Relaxed structures from a DFT study of these cases:
- a regular Si-Si bond with added S near the interface of Si4O5N2 on Si(001)
- a regular Si-Si bond near the interface of Si4O5N2 on Si(001)

They can include metastable forms and reference structures, such as a clean host or a free molecule. Learned potentials proposed many of the starting structures, and made any amorphous part.

A periodic cell (H6N22O54SSi154), relaxed in r2SCAN:
237
Lattice="11.5491 0 0 0 11.5491 0 -0.5436 -0.5228 28.8671" pbc="T T T"
O 10.953 7.281 0.179
S 6.816 2.333 0.329
O 0.376 11.394 0.268
O 3.297 11.353 0.258
Si 9.302 3.829 0.376
Si 10.277 11.443 0.482
Si 2.275 3.549 0.615
O 5.2 6.074 0.602
Si 4.604 7.586 0.636
Si 4.946 11.361 0.571
Si 9.496 7.462 1
Si 2.293 7.602 0.977
Si 5.111 3.289 1.12
Si 1.841 11.371 1.071
Si 9.497 1.813 1.788
O 5.536 8.133 1.856
Si 9.552 9.598 1.949
Si 1.78 5.528 1.963
Si 5.457 5.332 2.087
Si 9.285 5.48 2.122
Si 1.811 1.833 2.219
Si 5.54 9.743 2.247
Si 1.812 9.441 2.335
Si 5.277 1.415 2.384
Si 7.511 1.718 3.313
Si 11.344 5.528 3.336
Si 11.308 1.856 3.376
Si 7.381 5.624 3.434
Si 7.611 9.682 3.381
Si 3.593 5.593 3.505
Si 11.337 9.46 3.494
Si 3.673 9.615 3.706
Si 3.512 1.712 3.807
Si 7.482 7.637 4.7
Si 7.458 3.66 4.751
Si 11.343 3.705 4.824
Si 11.321 7.477 4.756
Si 11.335 11.448 4.772
Si 7.557 -0.066 4.851
Si 3.662 7.554 4.854
Si 3.636 3.735 4.955
Si 3.556 11.402 5.141
Si 9.393 7.541 6.122
Si 9.46 -0.107 6.202
Si 5.602 3.688 6.225
Si 9.39 3.71 6.155
Si 1.69 7.537 6.163
Si 5.609 7.567 6.169
Si 5.617 11.422 6.238
Si 1.682 3.711 6.251
Si 1.585 11.407 6.309
Si 9.397 5.639 7.533
Si 9.427 9.476 7.514
Si 1.686 1.791 7.615
Si 5.595 1.774 7.595
Si 9.435 1.802 7.568
Si 1.703 5.65 7.585
Si 5.616 5.644 7.552
Si 1.645 9.447 7.561
Si 5.583 9.477 7.559
Si 3.648 1.76 8.92
Si 7.513 1.767 8.938
Si 3.665 5.644 8.914
Si 7.509 5.64 8.942
Si 11.32 5.648 8.937
Si 3.609 9.489 8.87
Si 7.513 9.489 8.907
Si 11.314 9.474 8.937
Si 11.336 1.79 8.969
Si 3.633 -0.166 10.278
Si 7.504 -0.155 10.314
Si 11.351 -0.156 10.32
Si 3.661 3.685 10.258
Si 7.502 3.69 10.271
Si 11.352 3.707 10.3
Si 3.633 7.599 10.261
Si 7.511 7.586 10.283
Si 11.342 7.584 10.302
Si 1.753 3.666 11.638
Si 5.578 3.692 11.625
Si 9.415 3.652 11.621
Si 9.432 7.607 11.647
Si 5.562 7.664 11.61
Si 1.745 -0.167 11.689
Si 5.544 -0.157 11.656
Si 9.432 -0.15 11.686
Si 1.727 7.562 11.666
Si 5.521 5.7 12.848
Si 9.459 5.615 12.856
Si 5.548 1.762 13.013
Si 1.743 5.59 12.97
Si 1.735 1.76 13.06
Si 9.428 1.766 13.057
Si 1.791 9.468 13.085
Si 5.6 9.528 13.11
Si 9.431 9.5 13.082
Si 7.494 5.777 14.051
Si -0.226 5.442 14.253
Si 3.684 5.676 14.316
Si -0.194 1.712 14.44
Si 7.466 1.729 14.382
Si 3.664 1.814 14.44
Si -0.165 9.425 14.401
Si 3.703 9.462 14.532
Si 7.541 9.628 14.519
Si 7.317 3.861 15.294
Si -0.13 7.369 15.528
Si 7.517 7.552 15.598
Si -0.185 -0.232 15.812
Si 3.734 -0.099 15.822
Si -0.268 3.615 15.835
Si 3.607 3.809 15.752
Si 3.729 7.476 15.883
Si 7.62 -0.012 16.056
Si 9.067 3.862 16.745
Si 5.618 4.443 16.813
Si 9.483 7.086 16.772
Si 1.677 6.886 16.935
Si 1.746 0.17 17.034
Si 5.776 6.796 16.962
H 1.727 1.668 17.052
Si 1.697 4.375 17.065
Si 5.587 -0.045 17.312
N 9.295 5.43 17.412
Si 9.683 -0.034 17.479
O 8.31 2.76 17.776
O 1.368 7.851 18.239
O 5.375 10.107 18.214
N 5.664 1.34 18.43
O 6.046 3.949 18.359
N 9.782 7.636 18.409
O 10.25 1.125 18.531
O 1.979 3.705 18.547
O 6.29 6.96 18.52
O 9.476 10.239 18.463
Si 6.913 2.596 18.609
Si 9.722 6.008 18.943
Si 1.855 -0.061 19.371
Si 9.392 8.935 19.417
O 11.155 5.447 19.457
N 3.574 -0.109 19.618
O 3.426 8.664 19.564
Si 4.441 9.934 19.557
Si 1.818 8.373 19.696
Si 4.556 1.315 19.791
Si 7.155 7.049 19.892
Si 10.878 1.322 20.035
N 1.057 1.481 19.957
Si 1.936 3.032 20.026
N 7.806 8.657 20.01
O 7.427 2.311 20.109
N 8.513 5.919 20.126
N 1.198 9.987 20.077
N 3.5 2.523 20.56
O 1.379 7.095 20.686
O 7.572 -0.308 20.808
Si 0.47 5.694 20.816
O 10.375 9.018 20.76
O 5.424 9.698 20.82
O 10.602 -0.011 20.897
O 10.171 2.502 20.902
H 6.17 6.816 20.948
O 1.349 4.289 20.973
Si 7.03 9.737 21.071
Si 7.069 1.181 21.238
Si -0.108 10.191 21.184
N 5.387 1.163 21.344
Si 9.05 5.636 21.73
N 10.787 5.851 22.039
H 2.927 0.523 22.081
Si 3.896 1.62 22.065
O 8.643 4.152 22.225
Si 9.277 2.671 22.271
O 8.024 1.645 22.458
O 8.138 6.685 22.557
O 7.352 9.263 22.601
O 0.495 10.378 22.687
Si 7.27 7.808 23.311
O 5.68 7.43 23.362
O 3.95 2.072 23.633
O 10.201 2.465 23.574
H 1.357 4.727 23.721
Si 11.016 6.119 23.733
O 10.858 7.699 24.109
Si 0.986 10.901 24.168
O 2.471 -0.016 24.33
H 7.07 4.44 24.307
N 0.92 5.412 24.323
O 3.268 8.124 24.311
O 9.695 5.493 24.459
O 0.057 0.57 24.667
Si 4.741 7.542 24.674
Si 3.599 1.018 24.868
N 7.883 7.724 24.908
Si 10.484 1.684 24.958
N 0.916 9.484 25.123
O 4.865 0.075 25.217
N 7.146 4.964 25.168
Si 8.447 6.074 25.315
O 4.627 6.057 25.365
Si 10.961 8.732 25.363
O 9.843 9.89 25.447
Si 2.244 8.513 25.531
O 9.213 0.899 25.561
N 5.42 8.623 25.822
N 7.318 10.504 25.912
O 10.924 2.792 26.043
Si 1.444 5.529 25.972
Si 7.107 8.807 26.008
O 3.22 1.917 26.167
Si 5.776 5.218 26.162
O 1.894 7.068 26.192
Si 8.922 10.998 26.207
Si 5.968 -0.091 26.407
O 2.589 4.453 26.417
O 6.634 1.398 26.481
O 3.002 9.398 26.638
N 5.208 3.721 26.798
O 10.965 7.913 26.753
N 8.941 6.167 26.938
Si 3.532 3.271 27.046
N 0.093 5.255 27.017
Si 4.505 9.173 27.159
Si 6.514 2.742 27.367
Si -0.285 3.614 27.385
O 6.348 6.098 27.407
Si 10.532 6.504 27.441
O 7.531 8.415 27.529
O 7.904 3.483 27.785
N 5.136 10.673 27.794
O 9.184 11.035 27.815
Si 7.699 6.834 27.935
O 0.942 2.809 28.064
O 4.447 7.982 28.241
H 1.238 7.34 28.49
O 10.217 3.622 28.6
N 3.334 2.978 28.769

A periodic cell (H6N22O54SSi154, charge +1, net moment 1 μB), relaxed in r2SCAN:
237
Lattice="11.5491 0 0 0 11.5491 0 -0.5436 -0.5228 28.8671" pbc="T T T"
O 10.945 7.28 0.183
S 6.8 2.316 0.323
O 0.366 11.395 0.285
O 3.288 11.357 0.273
Si 9.295 3.835 0.377
Si 10.265 11.448 0.481
Si 2.266 3.547 0.612
O 5.19 6.071 0.61
Si 4.6 7.585 0.637
Si 4.941 11.365 0.567
Si 9.487 7.462 0.996
Si 2.286 7.601 0.975
Si 5.105 3.284 1.116
Si 1.833 11.372 1.077
Si 9.479 1.818 1.797
O 5.53 8.131 1.861
Si 1.773 5.528 1.971
Si 9.539 9.598 1.955
Si 5.449 5.329 2.09
Si 9.28 5.484 2.13
Si 1.796 1.837 2.231
Si 1.803 9.435 2.342
Si 5.531 9.741 2.252
Si 5.272 1.414 2.391
Si 7.501 1.718 3.321
Si 11.337 5.528 3.339
Si 11.293 1.859 3.38
Si 7.374 5.622 3.437
Si 7.601 9.683 3.389
Si 3.584 5.588 3.508
Si 11.326 9.465 3.495
Si 3.663 9.611 3.711
Si 3.504 1.715 3.809
Si 7.474 7.637 4.705
Si 7.448 3.662 4.758
Si 11.332 3.709 4.833
Si 11.315 7.478 4.762
Si 11.325 11.448 4.782
Si 7.55 -0.065 4.86
Si 3.655 7.549 4.861
Si 3.625 3.736 4.965
Si 3.554 11.399 5.146
Si 9.384 7.543 6.123
Si 9.45 -0.106 6.211
Si 5.594 3.688 6.23
Si 9.381 3.711 6.161
Si 1.683 7.539 6.167
Si 5.602 7.567 6.173
Si 5.612 11.424 6.246
Si 1.671 3.713 6.257
Si 1.578 11.414 6.312
Si 9.39 5.641 7.536
Si 9.42 9.476 7.518
Si 1.68 1.794 7.622
Si 5.587 1.777 7.603
Si 9.428 1.804 7.574
Si 5.606 5.645 7.556
Si 1.694 5.651 7.59
Si 1.645 9.448 7.566
Si 5.577 9.477 7.565
Si 3.641 1.761 8.926
Si 7.506 1.768 8.942
Si 3.657 5.646 8.917
Si 7.501 5.643 8.942
Si 11.311 5.651 8.939
Si 3.606 9.492 8.876
Si 7.506 9.49 8.911
Si 11.307 9.478 8.937
Si 11.328 1.79 8.973
Si 3.628 -0.164 10.283
Si 7.498 -0.154 10.316
Si 11.347 -0.154 10.321
Si 3.653 3.688 10.26
Si 7.495 3.693 10.271
Si 11.347 3.71 10.301
Si 3.627 7.599 10.264
Si 7.503 7.586 10.283
Si 11.338 7.586 10.301
Si 1.746 3.668 11.641
Si 5.571 3.694 11.626
Si 9.408 3.653 11.62
Si 9.425 7.611 11.646
Si 5.556 7.666 11.613
Si 1.738 -0.166 11.693
Si 5.539 -0.156 11.66
Si 9.426 -0.149 11.685
Si 1.72 7.566 11.668
Si 5.512 5.701 12.848
Si 9.456 5.617 12.851
Si 5.543 1.766 13.013
Si 1.738 5.593 12.969
Si 1.73 1.762 13.06
Si 9.424 1.766 13.055
Si 1.786 9.469 13.087
Si 5.595 9.529 13.111
Si 9.425 9.502 13.08
Si 7.489 5.78 14.051
Si -0.232 5.443 14.255
Si 3.676 5.679 14.32
Si -0.2 1.712 14.442
Si 7.462 1.73 14.383
Si 3.658 1.815 14.442
Si -0.173 9.427 14.404
Si 3.697 9.464 14.535
Si 7.536 9.63 14.52
Si 7.311 3.862 15.29
Si -0.134 7.37 15.529
Si 7.512 7.554 15.596
Si -0.19 -0.231 15.813
Si 3.727 -0.097 15.824
Si -0.271 3.616 15.833
Si 3.602 3.81 15.752
Si 3.724 7.479 15.884
Si 7.614 -0.01 16.056
Si 9.061 3.862 16.748
Si 5.614 4.444 16.814
Si 9.477 7.085 16.776
Si 1.672 6.888 16.94
Si 1.741 0.17 17.038
H 1.717 1.669 17.046
Si 5.772 6.799 16.965
Si 1.694 4.376 17.07
Si 5.58 -0.044 17.317
N 9.29 5.429 17.41
Si 9.68 -0.033 17.484
O 8.303 2.758 17.771
O 1.36 7.854 18.238
O 5.369 10.106 18.211
N 5.657 1.341 18.43
O 6.044 3.95 18.355
N 9.774 7.635 18.408
O 10.245 1.127 18.531
O 1.975 3.701 18.546
O 6.288 6.96 18.518
O 9.469 10.236 18.46
Si 6.907 2.595 18.612
Si 9.715 6.007 18.947
Si 1.85 -0.061 19.378
Si 9.384 8.935 19.419
O 11.149 5.448 19.455
N 3.569 -0.109 19.615
O 3.42 8.663 19.559
Si 4.435 9.933 19.558
Si 1.812 8.373 19.699
Si 4.55 1.316 19.794
Si 7.149 7.049 19.895
Si 10.873 1.323 20.038
N 1.052 1.48 19.957
Si 1.93 3.031 20.029
N 7.799 8.657 20.011
O 7.424 2.309 20.108
N 8.506 5.918 20.127
N 1.193 9.987 20.078
N 3.494 2.523 20.562
O 1.373 7.095 20.684
O 7.566 -0.31 20.808
Si 0.463 5.694 20.817
O 10.37 9.017 20.758
O 5.418 9.697 20.82
O 10.595 -0.012 20.895
O 10.165 2.502 20.903
H 6.16 6.815 20.948
O 1.342 4.289 20.971
Si 7.024 9.737 21.073
Si 7.064 1.179 21.24
Si -0.115 10.19 21.185
N 5.382 1.164 21.345
Si 9.043 5.634 21.733
N 10.78 5.85 22.04
H 2.922 0.521 22.082
Si 3.891 1.62 22.068
O 8.635 4.151 22.226
Si 9.271 2.67 22.272
O 8.02 1.643 22.459
O 8.13 6.683 22.558
O 7.344 9.262 22.603
O 0.487 10.375 22.689
Si 7.262 7.806 23.312
O 5.672 7.428 23.364
O 3.943 2.07 23.637
O 10.196 2.466 23.575
H 1.359 4.735 23.721
Si 11.009 6.116 23.734
O 10.847 7.697 24.113
Si 0.978 10.898 24.169
O 2.463 -0.02 24.332
H 7.059 4.437 24.312
N 0.912 5.411 24.327
O 3.259 8.123 24.316
O 9.688 5.489 24.462
O 0.048 0.567 24.669
Si 4.731 7.541 24.675
Si 3.59 1.015 24.868
N 7.874 7.72 24.911
Si 10.477 1.683 24.957
N 0.907 9.482 25.127
O 4.856 0.072 25.221
N 7.138 4.958 25.176
Si 8.439 6.071 25.316
O 4.618 6.056 25.369
Si 10.952 8.73 25.365
Si 2.235 8.511 25.535
O 9.834 9.887 25.453
O 9.204 0.9 25.563
N 5.412 8.622 25.825
N 7.31 10.502 25.916
O 10.915 2.789 26.045
Si 1.436 5.528 25.974
Si 7.1 8.805 26.009
O 3.212 1.912 26.171
Si 5.767 5.218 26.165
O 1.886 7.067 26.201
Si 8.914 10.998 26.205
Si 5.961 -0.091 26.405
O 2.579 4.452 26.425
O 6.63 1.398 26.481
O 2.991 9.394 26.647
N 5.197 3.721 26.804
O 10.956 7.912 26.757
N 8.932 6.163 26.941
Si 3.522 3.267 27.043
N 0.084 5.253 27.023
Si 4.496 9.172 27.158
Si 6.503 2.74 27.365
Si -0.295 3.612 27.383
O 6.336 6.094 27.414
Si 10.523 6.503 27.441
O 7.522 8.414 27.533
O 7.886 3.487 27.802
N 5.127 10.672 27.798
O 9.177 11.04 27.818
Si 7.688 6.832 27.932
O 0.931 2.807 28.069
O 4.443 7.987 28.25
H 1.225 7.344 28.492
O 10.21 3.614 28.604
N 3.324 2.972 28.774

A periodic cell (H6N22O54SSi154, charge -1, net moment 1 μB), relaxed in r2SCAN:
237
Lattice="11.5491 0 0 0 11.5491 0 -0.5436 -0.5228 28.8671" pbc="T T T"
O 10.904 7.296 0.145
O 3.101 11.001 0.109
O 0.342 11.289 0.265
Si 4.711 11.176 0.481
Si 10.267 11.448 0.538
Si 2.133 3.604 0.647
Si 9.287 3.843 0.556
O 5.215 6.036 0.605
Si 4.602 7.536 0.626
Si 5.018 3.354 0.731
Si 9.46 7.47 0.991
Si 2.298 7.575 1.028
Si 1.781 11.249 1.068
S 7.086 1.216 1.65
O 5.628 8.143 1.734
Si 4.967 1.429 1.847
Si 9.862 1.87 1.881
Si 5.483 5.219 2.047
Si 1.778 5.531 2.047
Si 9.523 9.598 1.972
Si 1.989 1.771 2.167
Si 9.382 5.53 2.206
Si 5.527 9.716 2.239
Si 1.789 9.388 2.412
Si 0.048 1.861 3.437
Si 7.407 5.611 3.417
Si 11.395 5.567 3.439
Si 7.596 9.672 3.395
Si 8.058 1.754 3.468
Si 3.658 5.558 3.502
Si 11.314 9.445 3.533
Si 3.721 1.691 3.725
Si 3.701 9.542 3.714
Si 7.504 7.621 4.711
Si 7.563 3.693 4.776
Si 11.351 7.494 4.835
Si 11.432 11.439 4.798
Si 3.741 3.7 4.93
Si 11.453 3.709 4.871
Si 3.711 7.505 4.878
Si 7.68 11.457 4.889
Si 3.697 11.384 5.085
Si 5.689 3.672 6.229
Si 9.485 3.698 6.188
Si 1.749 7.53 6.194
Si 9.414 7.521 6.157
Si 5.655 7.55 6.193
Si 5.719 11.421 6.244
Si 9.565 11.412 6.245
Si 1.796 3.698 6.266
Si 1.719 11.409 6.282
Si 9.495 9.452 7.546
Si 1.758 1.777 7.617
Si 5.654 1.766 7.605
Si 9.492 1.785 7.587
Si 1.78 5.638 7.6
Si 5.674 5.624 7.564
Si 9.46 5.625 7.564
Si 1.743 9.455 7.562
Si 5.655 9.473 7.567
Si 3.707 1.754 8.931
Si -0.159 5.634 8.948
Si 3.73 5.639 8.935
Si -0.151 9.469 8.936
Si 3.685 9.488 8.889
Si 7.574 9.485 8.925
Si -0.15 1.777 8.971
Si 7.566 1.757 8.952
Si 7.563 5.625 8.959
Si -0.151 -0.162 10.324
Si 3.681 -0.169 10.293
Si 7.545 -0.163 10.329
Si -0.146 3.694 10.306
Si 3.706 3.678 10.271
Si 7.541 3.678 10.284
Si -0.141 7.578 10.301
Si 3.69 7.595 10.276
Si 7.559 7.577 10.291
Si 9.457 3.643 11.62
Si 1.794 3.658 11.646
Si 5.617 3.686 11.634
Si 9.486 7.608 11.639
Si 5.613 7.662 11.622
Si 1.785 -0.169 11.695
Si 5.585 -0.159 11.667
Si 9.476 -0.153 11.689
Si 1.779 7.559 11.672
Si 9.496 5.612 12.845
Si 5.554 5.694 12.853
Si 5.573 1.759 13.018
Si 1.774 5.586 12.973
Si 1.762 1.756 13.067
Si 9.455 1.762 13.06
Si 1.819 9.466 13.085
Si 5.63 9.529 13.119
Si 9.46 9.498 13.081
Si 7.531 5.773 14.047
Si -0.201 5.439 14.252
Si 3.709 5.675 14.316
Si -0.174 1.713 14.444
Si 7.488 1.728 14.383
Si 3.688 1.817 14.442
Si -0.139 9.425 14.401
Si 3.722 9.466 14.533
Si 7.566 9.632 14.522
Si 7.327 3.859 15.289
Si -0.123 7.368 15.523
Si 7.526 7.553 15.586
Si -0.186 -0.233 15.81
Si 3.739 -0.095 15.82
Si -0.259 3.617 15.838
Si 3.616 3.809 15.754
Si 3.731 7.48 15.872
Si 7.622 -0.01 16.058
Si 9.068 3.86 16.744
Si 5.624 4.451 16.802
Si 9.484 7.092 16.759
Si 5.773 6.801 16.934
Si 1.682 6.881 16.921
Si 1.746 0.187 17.02
H 1.725 1.685 17.047
Si 1.702 4.381 17.06
Si 5.581 -0.035 17.312
N 9.282 5.435 17.397
Si 9.676 -0.032 17.47
O 8.305 2.773 17.794
O 1.36 7.849 18.222
O 5.362 10.12 18.221
N 5.647 1.351 18.436
O 6.039 3.964 18.356
N 9.762 7.638 18.406
O 10.233 1.127 18.531
O 6.26 6.989 18.498
O 9.464 10.245 18.463
Si 6.899 2.609 18.611
O 1.975 3.722 18.553
Si 9.686 6.01 18.929
Si 1.834 -0.046 19.35
O 11.117 5.441 19.444
Si 9.371 8.939 19.409
N 3.549 -0.098 19.618
O 3.401 8.673 19.565
Si 4.416 9.945 19.553
Si 1.792 8.38 19.677
Si 4.53 1.327 19.791
Si 7.118 7.064 19.869
Si 10.855 1.329 20.032
N 1.032 1.493 19.953
Si 1.908 3.046 20.026
N 7.784 8.666 20.005
N 1.168 9.996 20.036
O 7.396 2.325 20.118
N 8.46 5.918 20.097
N 3.47 2.532 20.569
O 1.337 7.108 20.672
O 7.542 -0.299 20.8
Si 0.424 5.708 20.803
O 10.354 9.025 20.753
O 5.396 9.706 20.818
O 10.583 -0.003 20.9
O 10.136 2.504 20.899
H 6.129 6.834 20.922
O 1.303 4.301 20.973
Si 7.002 9.746 21.06
Si 7.032 1.186 21.235
Si -0.122 10.196 21.158
N 5.353 1.165 21.349
Si 8.986 5.643 21.7
N 10.712 5.888 21.997
H 2.889 0.522 22.078
Si 3.859 1.619 22.067
O 8.6 4.157 22.208
Si 9.233 2.675 22.259
O 7.982 1.648 22.459
O 8.084 6.698 22.533
O 7.306 9.277 22.596
O 0.527 10.374 22.641
O 5.632 7.411 23.317
Si 7.216 7.817 23.295
O 3.908 2.066 23.636
O 10.144 2.46 23.568
H 1.157 4.726 23.689
Si 10.906 6.195 23.682
O 10.725 7.774 24.051
Si 0.974 10.888 24.135
N 0.807 5.494 24.248
O 2.471 -0.052 24.346
H 7.074 4.382 24.316
O 3.2 8.047 24.257
O 9.617 5.54 24.435
O 0 0.534 24.599
Si 4.688 7.493 24.629
Si 3.551 1.04 24.893
Si 10.458 1.666 24.938
N 7.818 7.755 24.897
N 7.101 4.954 25.149
N 0.845 9.471 25.075
O 4.591 6.02 25.334
Si 8.365 6.097 25.302
Si 10.868 8.767 25.339
O 4.885 0.25 25.354
Si 2.163 8.472 25.457
O 9.763 9.931 25.497
O 9.18 0.938 25.619
N 5.36 8.604 25.756
Si 1.297 5.545 25.897
O 11.026 2.77 25.962
Si 7.033 8.835 26.007
N 7.236 10.559 26.018
O 3.025 1.934 26.136
Si 5.723 5.146 26.141
O 2.433 4.446 26.213
O 1.778 7.063 26.159
Si 8.855 11.04 26.283
O 2.941 9.358 26.536
Si 5.868 -0.093 26.618
O 10.885 7.906 26.701
N 5.07 3.685 26.757
Si 3.364 3.334 26.931
N 8.856 6.182 26.922
N -0.013 5.245 26.985
Si 4.411 9.062 27.093
O 6.399 1.296 27.257
Si -0.458 3.615 27.333
O 6.287 6.032 27.391
Si 10.448 6.511 27.411
O 7.41 8.388 27.529
N 5.003 10.511 27.806
O 9.142 -0.472 27.883
Si 6.003 2.732 27.928
Si 7.61 6.807 27.934
O 4.308 7.843 28.136
O 9.743 3.642 28.186
O 0.551 2.806 28.292
H 1.23 7.291 28.538
N 3.063 3.199 28.628
O 7.346 3.373 28.564

A periodic cell (H6N22O54SSi154, charge +2), relaxed in r2SCAN:
237
Lattice="11.5491 0 0 0 11.5491 0 -0.5436 -0.5228 28.8671" pbc="T T T"
O 3.092 11.003 0.142
O 10.902 7.296 0.154
O 0.329 11.29 0.315
Si 9.28 3.852 0.548
Si 4.708 11.181 0.476
Si 10.251 11.455 0.538
Si 2.13 3.6 0.642
O 5.209 6.036 0.622
Si 4.608 7.54 0.634
Si 5.015 3.351 0.728
Si 9.456 7.468 0.98
Si 2.298 7.578 1.026
Si 1.774 11.25 1.087
S 7.091 1.199 1.675
O 5.616 8.137 1.768
Si 4.977 1.429 1.855
Si 9.848 1.88 1.904
Si 9.509 9.595 1.987
Si 5.483 5.216 2.051
Si 1.786 5.534 2.065
Si 1.981 1.777 2.199
Si 9.386 5.536 2.217
Si 5.523 9.714 2.252
Si 1.788 9.373 2.436
Si 7.41 5.61 3.423
Si 11.398 5.562 3.441
Si 7.588 9.678 3.411
Si 8.05 1.755 3.487
Si 0.039 1.863 3.451
Si 3.661 5.551 3.511
Si 11.302 9.457 3.537
Si 3.727 1.681 3.732
Si 3.694 9.538 3.735
Si 7.505 7.623 4.72
Si 7.565 3.7 4.792
Si 11.361 7.497 4.842
Si 11.427 11.438 4.824
Si 3.744 3.693 4.941
Si 11.45 3.714 4.89
Si 3.72 7.494 4.894
Si 7.677 11.457 4.911
Si 3.698 11.378 5.107
Si 5.69 3.668 6.24
Si 9.486 3.699 6.201
Si 1.754 7.531 6.2
Si 5.659 7.548 6.204
Si 9.415 7.527 6.157
Si 1.801 3.693 6.272
Si 1.718 11.411 6.298
Si 5.719 11.419 6.263
Si 9.557 11.411 6.265
Si 1.761 1.777 7.634
Si 5.655 1.767 7.621
Si 9.495 1.787 7.602
Si 1.782 5.635 7.608
Si 5.674 5.622 7.574
Si 9.468 5.628 7.568
Si 9.5 9.448 7.559
Si 1.751 9.452 7.577
Si 5.657 9.469 7.58
Si 3.71 1.751 8.944
Si 3.732 5.637 8.94
Si -0.148 9.465 8.943
Si 3.693 9.486 8.899
Si 7.576 9.48 8.932
Si -0.148 1.773 8.979
Si 7.57 1.753 8.961
Si -0.157 5.637 8.952
Si 7.568 5.625 8.958
Si -0.142 -0.167 10.325
Si 3.687 -0.17 10.301
Si 7.552 -0.164 10.331
Si -0.143 3.694 10.305
Si 3.705 3.68 10.274
Si 7.546 3.68 10.283
Si -0.132 7.575 10.307
Si 3.694 7.59 10.28
Si 7.564 7.571 10.293
Si 9.463 3.639 11.621
Si 5.622 3.683 11.636
Si 9.491 7.605 11.643
Si 5.62 7.656 11.629
Si 1.787 -0.173 11.702
Si 5.594 -0.164 11.674
Si 9.483 -0.159 11.687
Si 1.794 3.658 11.651
Si 1.783 7.559 11.681
Si 9.502 5.608 12.84
Si 5.549 5.688 12.855
Si 5.58 1.761 13.02
Si 1.778 5.586 12.97
Si 1.766 1.753 13.065
Si 9.464 1.755 13.053
Si 1.828 9.463 13.093
Si 5.636 9.523 13.118
Si 9.469 9.495 13.079
Si 7.538 5.768 14.049
Si -0.197 5.434 14.256
Si 3.708 5.67 14.324
Si -0.169 1.704 14.448
Si 7.502 1.718 14.386
Si 3.689 1.81 14.446
Si -0.137 9.422 14.408
Si 3.733 9.463 14.538
Si 7.576 9.629 14.521
Si 7.327 3.851 15.281
Si -0.113 7.362 15.523
Si 7.533 7.55 15.579
Si -0.172 -0.237 15.813
Si 3.744 -0.1 15.824
Si -0.249 3.611 15.832
Si 3.619 3.802 15.752
Si 3.74 7.478 15.874
Si 7.628 -0.014 16.061
Si 9.069 3.852 16.753
Si 5.63 4.446 16.805
Si 9.491 7.08 16.772
Si 5.782 6.803 16.943
Si 1.687 6.881 16.936
Si 1.754 0.18 17.034
H 1.733 1.679 17.02
Si 1.71 4.372 17.076
Si 5.583 -0.038 17.328
N 9.289 5.424 17.393
Si 9.689 -0.038 17.487
O 8.301 2.759 17.775
O 1.361 7.851 18.219
O 5.361 10.11 18.208
O 6.051 3.96 18.345
N 5.648 1.35 18.431
N 9.761 7.63 18.402
O 9.467 10.228 18.448
O 10.24 1.127 18.527
O 1.982 3.703 18.549
O 6.277 6.982 18.491
Si 6.902 2.599 18.618
Si 9.688 6.002 18.941
Si 1.84 -0.052 19.372
O 11.123 5.437 19.437
Si 9.373 8.931 19.416
O 3.405 8.665 19.548
N 3.557 -0.103 19.608
Si 4.42 9.936 19.553
Si 1.797 8.375 19.685
Si 4.533 1.323 19.8
Si 7.12 7.059 19.881
Si 10.859 1.324 20.042
N 1.036 1.485 19.952
Si 1.913 3.038 20.037
N 7.786 8.661 20.004
N 1.174 9.991 20.04
O 7.408 2.316 20.114
N 8.459 5.91 20.099
N 3.475 2.526 20.571
O 1.339 7.1 20.664
O 10.362 9.014 20.747
O 7.547 -0.304 20.791
Si 0.425 5.703 20.806
O 5.401 9.699 20.812
O 10.581 -0.016 20.89
O 10.141 2.5 20.902
H 6.117 6.828 20.918
O 1.303 4.294 20.966
Si 7.006 9.743 21.064
Si 7.042 1.179 21.241
Si -0.12 10.188 21.165
N 5.361 1.163 21.348
Si 8.986 5.637 21.709
N 10.714 5.885 21.998
H 2.902 0.516 22.081
Si 3.869 1.616 22.077
O 8.6 4.151 22.209
Si 9.239 2.671 22.267
O 7.993 1.639 22.461
O 8.081 6.697 22.531
O 7.311 9.275 22.597
O 0.527 10.368 22.644
O 5.631 7.413 23.323
Si 7.215 7.816 23.298
O 3.915 2.061 23.645
O 10.151 2.463 23.575
H 1.155 4.72 23.702
Si 10.907 6.194 23.685
O 10.723 7.772 24.06
Si 0.975 10.884 24.139
O 2.473 -0.059 24.35
H 7.065 4.382 24.324
N 0.806 5.492 24.256
O 3.198 8.053 24.27
O 9.616 5.536 24.437
O 0 0.528 24.603
Si 4.684 7.496 24.631
Si 3.549 1.033 24.895
Si 10.464 1.664 24.94
N 7.818 7.753 24.903
N 0.843 9.47 25.086
N 7.098 4.95 25.159
O 4.586 6.024 25.345
Si 8.364 6.093 25.301
Si 10.868 8.766 25.344
O 4.884 0.251 25.369
Si 2.159 8.472 25.469
O 9.761 9.928 25.512
O 9.185 0.944 25.632
N 5.361 8.605 25.765
Si 1.295 5.548 25.902
O 11.04 2.762 25.971
Si 7.036 8.836 26.01
N 7.237 10.56 26.033
O 3.022 1.926 26.143
Si 5.718 5.151 26.142
O 2.426 4.446 26.234
O 1.776 7.063 26.177
Si 8.857 11.045 26.281
Si 5.872 -0.09 26.622
O 2.934 9.351 26.562
O 10.882 7.909 26.713
N 5.065 3.688 26.767
Si 3.36 3.328 26.922
N 8.852 6.176 26.929
N -0.015 5.243 26.999
Si 4.413 9.063 27.093
O 6.403 1.294 27.28
Si -0.465 3.615 27.33
O 6.277 6.026 27.408
Si 10.444 6.512 27.411
O 7.409 8.388 27.538
N 4.999 10.516 27.819
O 9.141 -0.463 27.894
Si 5.999 2.736 27.92
Si 7.603 6.806 27.924
O 9.727 3.632 28.181
O 4.322 7.863 28.166
O 0.521 2.807 28.326
H 1.217 7.301 28.545
N 3.056 3.183 28.636
O 7.324 3.379 28.6
